Calculated properties

When the Ni dopant at a symmetric tilt grain boundary in bcc Mo (Σ17, boundary plane (530), rotation axis [001]) (solute coverage 1.15 atoms/nm²) is calculated with RPBE (remark: the same calculation in r2SCAN missed its lab check), the solute segregation energy from its most stable site in bulk Mo to the most favourable segregation site (negative for exothermic segregation) is -1.11 eV.

When N diffusion along the coincidence interface of Mo(110) with TiN(001) (periodic interface cell with 12:10 surface cells, 26.2° between the lattices, TiN strain -1.9% × -4.1%) is calculated with RPBE (remark: the same calculation in r2SCAN missed its lab check; an idealized interface), the segregation energy referenced to the solute's lowest-energy site in bulk Mo (negative values favor segregation) is -2.12 eV.